{"formula": "SrPd₂Ga₄", "sg": "Pnma, No. 62", "xc": "r²SCAN", "ρλ figure of merit along the worst transport axis [×10⁻¹⁶ Ω m²]": 32.0}
{"formula": "CmAlH₆", "sg": "R3̄m, No. 166", "xc": "r²SCAN", "electric field gradient Vzz at Al [×10²¹ V/m²]": -1.88, "quadrupole asymmetry parameter for aluminum": 0.00, "magnitude of the Al quadrupole coupling constant [MHz]": 6.68, "highest zero-field quadrupole resonance frequency of the Al nuclei [MHz]": 2.00, "electric field gradient Vzz at H [×10²¹ V/m²]": 0.70, "quadrupole asymmetry parameter for hydrogen": 0.71}
{"formula": "Li4Ga", "sg": "R-3m", "xc": "r²SCAN", "free-carrier plasma frequency [eV]": 4.87, "Fermi velocity vF (rms) [×10⁵ m/s]": 6.80, "interconnect figure of merit ρλ [×10⁻¹⁶ Ω m²]": 15.4, "plasma frequency along the direction where it is lowest [eV]": 3.21, "largest principal plasma frequency [eV]": 5.51, "ρλ product along the best axis [×10⁻¹⁶ Ω m²]": 12.6}
{"formula": "BaAu₄Ga₄", "sg": "P4₂/nmc, No. 137", "xc": "r²SCAN", "real part of the relative permittivity at 633 nm": -10, "imaginary part of the dielectric function at 633 nm": 20}
{"formula": "cubic potassium hexachlorotellurate", "sg": "Fm3̄m, No. 225", "xc": "r2SCAN+rVV10", "electric field gradient Vzz at K [×10²¹ V/m²]": 0.00, "electric field gradient Vzz at Te [×10²¹ V/m²]": 0.00, "electric field gradient Vzz at Cl [×10²¹ V/m²]": 14.8, "quadrupole asymmetry parameter for chlorine": 0.00, "magnitude of the Cl quadrupole coupling constant [MHz]": 29.3, "highest zero-field quadrupole resonance frequency of the Cl nuclei [MHz]": 14.7}
{"formula": "EuCuAs", "sg": "P6₃/mmc, No. 194", "xc": "r²SCAN", "electric field gradient Vzz at Eu [×10²¹ V/m²]": -2.86, "quadrupole asymmetry parameter for europium": 0.00, "magnitude of the Eu quadrupole coupling constant [MHz]": 62.4, "highest zero-field quadrupole resonance frequency of the Eu nuclei [MHz]": 18.7, "electric field gradient Vzz at Cu [×10²¹ V/m²]": 8.34, "quadrupole asymmetry parameter for copper": 0.00}
{"formula": "YSb₃S₆", "sg": "P2₁/m, No. 11", "xc": "r2SCAN+rVV10", "hydrostatic pressure coefficient of the energy gap [meV/GPa]": -77.4, "calculated ∂Eg/∂(ln V) [eV]": 2.44, "calculated change in the smallest direct energy gap per unit volumetric strain [eV]": 2.26, "incompressibility K [GPa]": 31.5}
{"formula": "Ti2NbZn6", "sg": "P6/mmm", "xc": "r²SCAN", "shear modulus [GPa]": 85.2, "tensile modulus [GPa]": 208, "ν": 0.22, "D_calc [g cm⁻³]": 7.12, "incompressibility K [GPa]": 125, "universal elastic anisotropy index": 0.04}
{"formula": "BaIrSb", "sg": "P2₁3, No. 198", "xc": "r2SCAN+rVV10", "ε2 at 3 eV excluding the intraband (Drude) term": 8.4, "ε2 at 5 eV excluding the intraband (Drude) term": 6.4}
{"formula": "K₂Mo₃As₃", "sg": "P6̄m2, No. 187", "xc": "r2SCAN+rVV10", "mean Bader atomic volume of potassium [Å3]": 23.0, "mean Bader atomic volume of molybdenum [Å3]": 15.3, "mean Bader atomic volume of arsenic [Å3]": 34.3}
{"formula": "LaYAg₂As₄", "sg": "P4mm, No. 99", "xc": "r²SCAN", "per-atom electron population of the occupied As(4s) states": 1.6, "barycentre of the filled part of the As 4s band referenced to the Fermi energy [eV]": -10.53, "per-atom electron population of the occupied As(4p) states": 3.7, "barycentre of the filled part of the As 4p band referenced to the Fermi energy [eV]": -2.55}
{"formula": "Y₉AlGe₃S₂₁", "sg": "R3, No. 146", "xc": "r²SCAN", "mean Bader atomic volume of yttrium [Å3]": 14.6, "mean Bader atomic volume of aluminum [Å3]": 4.6, "mean Bader atomic volume of germanium [Å3]": 11.8, "mean Bader atomic volume of sulfur [Å3]": 26.5}
{"formula": "Te₂SO₇", "sg": "Pmn2₁, No. 31", "xc": "HSE", "calculated smallest direct gap [eV]": 5.01, "calculated energy gap including spin-orbit interaction [eV]": 4.77, "calculated minimum direct band gap with spin-orbit coupling [eV]": 4.85}
{"formula": "La2MgPt3P4", "sg": "P-4m2", "xc": "r²SCAN", "calculated energy gap including spin-orbit interaction [eV]": 0.00}
{"formula": "Fr₂GdF₆", "sg": "P6̄2m, No. 189", "xc": "r²SCAN", "minimum Gd–F interatomic distance [Å]": 2.28, "minimum Fr–F interatomic distance [Å]": 3.03}
{"formula": "Mg₆AlSn", "sg": "P4/mmm, No. 123", "xc": "r²SCAN", "ρλ figure of merit along the worst transport axis [×10⁻¹⁶ Ω m²]": 11.5}
{"formula": "Rb₂LaZn₃F₁₂", "sg": "R3̄m, No. 166", "xc": "HSE", "calculated energy band gap [eV]": 0.00}
{"formula": "Zr₂Ni₃AgAl₂", "sg": "P3m1, No. 156", "xc": "r²SCAN", "ρλ figure of merit along the worst transport axis [×10⁻¹⁶ Ω m²]": 74.5}
{"formula": "CaNi₃Al₂", "sg": "P6/mmm, No. 191", "xc": "r²SCAN", "minimum Ni–Al interatomic distance [Å]": 2.41, "minimum Ca–Al interatomic distance [Å]": 3.03}
{"formula": "rubidium astatide", "sg": "Fm3̄m, No. 225", "xc": "r2SCAN+rVV10", "per-atom electron population of the occupied Rb(4p) states": 6.0, "occupied Rb 4p band center relative to the valence band maximum [eV]": -9.81, "per-atom electron population of the occupied At(6p) states": 5.7, "occupied At 6p band center relative to the valence band maximum [eV]": -0.50}
{"formula": "K2PbHgO4", "sg": "P2/m", "xc": "r²SCAN", "per-atom electron population of the occupied K(3p) states": 5.9, "occupied K 3p band center relative to the valence band maximum [eV]": -12.92, "per-atom electron population of the occupied Pb(6s) states": 1.0, "occupied Pb 6s band center relative to the valence band maximum [eV]": -7.30, "per-atom electron population of the occupied Pb(6p) states": 0.9, "occupied Pb 6p band center relative to the valence band maximum [eV]": -3.45}
{"formula": "In5Ga2", "sg": "P4/mbm", "xc": "r²SCAN", "N_5s(EF) of In in states/(eV·In atom)": 0.10, "N_5p(EF) of In in states/(eV·In atom)": 0.32, "N_4s(EF) of Ga in states/(eV·Ga atom)": 0.13, "N_4p(EF) of Ga in states/(eV·Ga atom)": 0.29}
{"formula": "SrSc₂Pt₉", "sg": "R3̄m, No. 166", "xc": "r²SCAN", "mean Bader atomic volume of strontium [Å3]": 16.5, "mean Bader atomic volume of scandium [Å3]": 11.3, "mean Bader atomic volume of platinum [Å3]": 19.6}
{"formula": "Ag₆NbF₁₂", "sg": "R3̄, No. 148", "xc": "r²SCAN", "electric field gradient Vzz at Ag [×10²¹ V/m²]": -5.27, "quadrupole asymmetry parameter for silver": 0.87, "electric field gradient Vzz at Nb [×10²¹ V/m²]": 0.94, "quadrupole asymmetry parameter for niobium": 0.00, "magnitude of the Nb quadrupole coupling constant [MHz]": 7.27, "highest zero-field quadrupole resonance frequency of the Nb nuclei [MHz]": 1.21}